We ran HSE06 ΔSCF on r²SCAN geometries on Se on O's site in monoclinic HfO2 in P21/c (charge 0, on the O site with 3 Hf at 2.04 to 2.14 Å, atom: Hf with 6 O at 2.03 to 2.26 Å and 1 Se at 2.65 Å, 2.6 Å from the defect) (remark: such values missed their lab check, which had only other elements; the frozen core may make Hf's shifts 10 to 20% too large) and found that its Hf 4f XPS chemical shift relative to the defect-free host is -0.07 eV.